The (001) facet of MnP-type nickel monosilicide (11.0 Å film) was studied in GGA-PBEsol, where its work function equals 4.47 eV. As measured, NiSi (Pnma) has a work function of 4.82 eV.